Computed values

1. interstitial H at the Al-terminated θ-CuAl₂(001)/N-terminated WC-type TaN(0001) coincidence interface, one solute per 1.08 nm² of interface, lattice-matched at 3:15 surface cells with a 15° twist, mismatch strain of 0.1% and -3.7% taken up by TaN: RPBE (remark: the same calculation in r2SCAN missed its lab check; an idealized interface, with no sites tried inside the TaN; the fracture surfaces are metastable; the conductor would break within itself first) Rice-Wang change in work of separation per solute atom, solute on the CuAl₂ fracture surface (negative if embrittling) -0.24 eV
2. Ge solute atom at the [001] symmetric tilt Σ5 (310) grain boundary in face-centred cubic Ir, solute concentration at the boundary of 1 atom/0.94 nm²: DFT (PBEsol) (remark: only its sign in r2SCAN was checked against measurements) change in Griffith work of interfacial separation per solute atom (Rice-Wang, negative if embrittling), solute at the energetically preferred site on either fracture surface -1.74 eV